- La2O2BrI (P4mm): MACE-MPA-0 (machine-learned potential) volume 27.6 Å³/atom
- ordered AlP0.5Sb0.5 (P-4m2, tetragonal), (110) in-plane biaxial strain of -2%: r²SCAN energy relative to the unstrained cell 7.079 meV/atom, mean in-plane stress, positive in tension -2.347 GPa